monoclinic hafnia in P2₁/c, Rh_Hf, total spin moment of 3 μB in the +2 charge state and 2 μB in the +1 charge state
functional: HISS
remark: the same atoms are lower as another defect; the spin is unsure; a lower electronic state was found; the host also self-traps holes; such values missed their lab check
vertical optical ionization energy, hole to the valence band, initial charge state +2: 2.13 eV